Simulation summary

Q: What does rev-vdW-DF2 give for cleavage of hydrogen from surface-bound CH₃CHCH₃, with CH₃CHCH₂ and H both staying adsorbed, on C54-TiSi₂(111) terminated by silicon?
A: The d_TS(C-H), breaking bond is 1.86 angstrom, the magnitude of the imaginary vibrational wavenumber at the saddle point, slab kept rigid is 338 cm⁻¹, the q_ads(TS), net Bader charge is -1.27 e and the E_ZPE(TS) − E_ZPE(IS) is -0.15 eV.

Q: What does HSE06 give for Ni on Hf's site in monoclinic HfO2 in P21/c (charge -2, spin 1, about C1 symmetry, nucleus: Ni with 4 O at 1.97 to 2.20 Å, part of the defect and with the most spin) (remark: transition-metal guests' couplings missed their lab check; much of the isotropic part may be the PAW potential's error; the orbital term is left out, and may be large)?
A: The ⁶¹Ni principal hyperfine coupling constant of smallest magnitude is 65.9 MHz, the nickel-61 hyperfine interaction tensor eigenvalue of second-largest magnitude is 71.2 MHz, the ⁶¹Ni A-tensor principal value of greatest magnitude is 80.8 MHz and the core-polarization component of the isotropic ⁶¹Ni HFCC is 88.2 MHz.

Task: estimate the transition-state theory on optB88-vdW//r²SCAN+rVV10 result for the reaction CH3O3S* + H* → MeSO3H at a full inhibitor layer of methanesulfonic acid (bound by MeSO3H + NH2* → CH3SO3* + NH3; 3.4 per nm²) on amorphous Si3N4 with 4.3 NH2 and 4.3 NH per nm² (1.16 nm² cell) (remark: r2SCAN+rVV10 missed its lab check on layers' densities and losses; a lower path may exist; its edge-sharing tetrahedra may be unusually reactive; one patch of a glass that a learned potential made; the loss may only thin the layer; the slab has a lower form).
Answer: log10 of the net rate per site in s⁻¹ at 150 °C, ignoring competing reactions -31.0, log10 of the net rate per site in s⁻¹ at 250 °C, ignoring competing reactions -21.6, log10 of the net rate per site in s⁻¹ at 350 °C, ignoring competing reactions -15.2 and log10 of the net rate per site in s⁻¹ at 450 °C, ignoring competing reactions -10.6

Q: What does PBEsol ΔSCF on r²SCAN geometries give for osmium at the tin position (OsSn) in rutile SnO₂ (charge +2, atom: O with 1 Os at 1.87 Å and 2 Sn at 2.25 Å, 1.9 Å from the defect) (remark: such values missed their lab check; less sure, as charge may have moved towards the hole)?
A: The change in oxygen 1s binding energy from its perfect-crystal value is 1.23 eV.

Task: estimate the LAK on r²SCAN geometries result for an O atom (bonded to 3 In and 1 Zn; 3.51 Å from the defect) at interstitial H (charge +1; as a hydroxyl; nearest metals In at 2.6 Å, In at 2.7 Å, In at 2.7 Å, Zn at 2.8 Å and Ga at 3.2 Å) in amorphous In-Ga-Zn oxide (In:Ga:Zn = 2:1:1) (remark: such values missed their lab check; a learned potential made the glass).
Answer: ¹⁷O C_Q 2.69 MHz

Task: estimate the PBE0-D3(BJ) on r²SCAN+rVV10 geometries result for the reaction Si-Si + HCl → Si-Cl + H-Si of one molecule with one Si-Si bond in hydrogenated amorphous silicon carbide (SiC:H) with 42% H (modelled as Si40C44H60) (at one 2.39 Å bond picked as typical, with the attacked Si bonded to 1 H, 2 C and 1 Si, and the leaving Si to 2 C and 2 Si at angles of 95°, 115° and 130° to the bond) (remark: barely checked against measurements; the glass is a bond-switching model; probably about 0.2 eV too low, to judge by coupled cluster on molecules; the highest of 2 saddles).
Answer: E(TS) − E(free molecule) − E(empty glass) 2.27 eV and reaction barrier measured from the molecule's most stable state beside the bond 1.98 eV

Q: What does ωB97M-V//r²SCAN+rVV10 give for AlMe2(OiPr) adsorbed on Si0.5Ge0.5(100)-(2×1), with one H on each dimer atom (coverage 0.82 per nm², reacted: its O on 1 Si, its Al on 1 Ge, inserted into a surface bond, and in the surface 1 Ge-Si bond opened) (remark: not checked against measurements; one random arrangement of the alloy; counts from the monomer, though the vapour can be largely dimers; other products may be lower)?
A: The reaction energy for chemisorption from the gas, with reaction at the surface (negative = exothermic) is -1.35 eV.

Q: What does RPBE//rev-vdW-DF2 give for CH₃CCH₂* → CH₂CCH₂* + H* on the Mo/N-terminated β-Mo₂N(001) surface?
A: The transition-state energy relative to the adsorbed reactant is 0.28 eV.

Task: estimate the HSE06-D3(BJ)//r²SCAN+rVV10 result for the reaction Hf(PMe3)* + 4 F* → Hf vacancy + HfF4(PMe3)(g) at a top Hf atom (originally bonded to 6 F) on amorphous HfF4 (1.39 nm² cell) (remark: not checked against measurements; one site of one small amorphous model).
Answer: ΔE_des of the etch product 3.39 eV

Q: What does DLPNO-CCSD(T)/CBS//B3LYP-D4 plus ωB97M-V/SMD solvation give for the aqueous-phase hydrolysis of the Ge-Si linkage by water in the GeH₃-SiH₃ cluster representing SiGe (3 further explicit waters, in pure water, direct path with no adduct) (remark: this method missed its lab check; the change with temperature is unreliable; ωB97M-V's barriers for Ge and SiGe are far above those from measured etch rates)?
A: The log10 of the reaction rate per bond in 1/s from the Eyring equation for pure water at 80 °C is -19.8 and the log10 of the reaction rate per bond in 1/s from the Eyring equation for pure water at 160 °C is -15.0.

Task: estimate the RPBE result for a cluster of 4 Pt atoms on Ru(0001) precovered with 0.25 ML of O at hcp sites in a (2×2) pattern (lowest form found, unreacted with the surface) (remark: the same calculation in r2SCAN+rVV10 missed its lab check; a larger cell may hold a lower, longer shape; rests on an intact structure that is metastable against reacting with the surface).
Answer: binding energy per atom relative to isolated adatoms (positive = bound) 0.26 eV, adatom detachment energy (one atom, final state an isolated adatom) 0.45 eV, energy per metal atom referenced to the bulk phase of the metal 0.65 eV, mean adsorption energy per atom relative to free atoms (positive = exothermic) 4.18 eV and fragmentation energy, N → 2 + 2 atoms, both fragments adsorbed 0.92 eV

Task: estimate the r²SCAN+rVV10 result for the etch step (*Si)SiBr3 → *SiBr + SiBr2(g) (SiBr2 leaving) on mono-H-terminated Si(111), one H per top-layer Si (1.15 nm² cell) (remark: not checked against measurements).
Answer: ΔE_r for forming the adsorbed products, before they desorb 1.46 eV

Q: What does r²SCAN+rVV10 give for H-covered Ni(110) at a coverage of 11.8 H atoms/nm², starting from the clean surface (0.68 nm² cell) (remark: its electronic state is in doubt)?
A: The number of cleaved back bonds in the supercell is 0.0.

Q: What does transition-state theory on ωB97M-V//r²SCAN+rVV10 give for the reaction O-H* + Ru(EtCp)2 → O-Ru(EtCp)* + EtCpH (Ru(EtCp)2 = bis(ethylcyclopentadienyl)ruthenium) at a full inhibitor layer of trimethoxy(propyl)silane (bound by Si(nPr)(OMe)3 + H* → SiC5H13O2* + CH4O; 2.8 per nm²) on amorphous SiO₂ surface with an OH density of 4.1 nm⁻² (1.45 nm² cell, gas at 10 Pa) (remark: not checked against measurements; from a constrained structure, not a true saddle; one patch of a glass that a learned potential made; the slab has a lower form; with estimated vibrations)?
A: The log10 of the rate constant from the adsorbed state in s⁻¹ at 250 °C is -54.6.

Q: What does r²SCAN-D4/SMD//B3LYP-D4 give for the aqueous cleavage of the B-N bond of B(NH2)(OH)-NHB(NH2)2 (a cluster model of boron nitride) by HF with H3O⁺ (3 further explicit waters, etchant at 1 mol/L, its parts already together, associative path) (remark: this method missed its lab check; no saddle was found, so a constrained structure stands in for it)?
A: The Gibbs energy ΔG of the B–N bond-breaking transition state TS3 at 25 °C referenced to infinitely separated reactants is -17.4 kJ mol⁻¹.

Task: estimate the PW6B95-D3(BJ)//ωB97X-D3(BJ) result for the gas-phase reaction Si(CH3)3(N(CH3)2) + Si(NH2)4 → Si(CH3)3(NH2) + Si(NH2)3(N(CH3)2) (second reactant: a molecular model of an amino group; surface modeled: silicon nitride) (remark: not checked against measurements).
Answer: ΔH_TS (298 K, singlet, step 1 of 2, vs. separated reactants) 106.2 kJ mol⁻¹

Q: What does HSE06 (relaxed in HSE06) give for a-InGaZnO (In:Ga:Zn = 2:1:2) with one O atom replaced by N (at an O site originally bonded to Zn at 1.97 Å, In at 2.04 Å, In at 2.09 Å) (remark: a learned potential made the glass; not checked against measurements, and a related check on crystals missed; the RPA puts such levels lower in energy; one site in one model)?
A: The transition level (1+/1-) below E_c is 0.45 eV.

Q: What does HSE06 give for an O vacancy in the near-interface region of a SiO₂/Si₃N₄ heterostructure (4.1 Å into the amorphous SiO2 from interface 2, at a site bonded to 2 Si) (remark: one site in one model)?
A: The net spin polarization N↑ − N↓ in charge state +2 is 0.00 μ_B and the smallest Si-Si interatomic distance across the vacant site (charge state +2) is 5.90 angstrom.

Q: What does r²SCAN+rVV10 give for tetrakis(tert-butoxo)hafnium adsorbed on a full inhibitor layer of acetylacetone (enol) (bound by Hacac → C5H7O2* + ½ H2; 2.7 per nm²) on clean W(110) (1.48 nm² cell) (remark: not checked against measurements)?
A: The molecular E_ads, negative for exothermic adsorption is -0.88 eV.

Q: What does r²SCAN-D4//ωB97X-D3(BJ) give for dissociative electron attachment to gas-phase AlH₂(CF₃) producing AlH₂⁻ and CF₃ (remark: not checked against measurements)?
A: The thermochemical threshold at 0 K is 2.16 eV.

Task: estimate the ωB97M-V//ωB97X-D3(BJ) result for the gas-phase dissociative ionization e⁻ + Ru(dmae) → Ru⁺ + dmae + 2 e⁻ (dmae: 2-dimethylaminoethoxo) (remark: not checked against measurements; a ground state's spin is unsure; an atom's spin-orbit lowering may be too small).
Answer: thermochemical threshold at 0 K 10.27 eV

Task: estimate the rev-vdW-DF2 result for Zn(C2H5) adsorbed on Ir(111).
Answer: shortest Zn–Ir bond length between adsorbate and surface 2.62 angstrom, r(Zn–C) within the adsorbate 1.97 angstrom, r(C–H) within the adsorbate 1.10 angstrom and C–C bond length in the adsorbate 1.53 angstrom

Task: estimate the r2SCAN result for the Σ89 (994)[1-10] symmetric tilt grain boundary in bcc Ta (remark: may depend on the cell's size).
Answer: distance of closest approach between Ta atoms 2.61 angstrom

Q: What does r²SCAN+rVV10//rev-vdW-DF2 give for solid Li8(OtBu)8 (molecular crystal, space group I-4, 1 formula unit per primitive cell) (remark: the same calculation in rev-vdW-DF2 missed its lab check on differences between like compounds; melting and decomposition are ignored; the crystal's structure is less sure, from a coarse mesh)?
A: The log10 vapour pressure (Pa) at 25 °C is -11.6, the log10 vapour pressure (Pa) at 200 °C is -0.2, the log10 vapour pressure (Pa) at 250 °C is 1.7, the log10 vapour pressure (Pa) at 300 °C is 3.2 and the T_sub(P_vap = 1 Torr) is 536 K.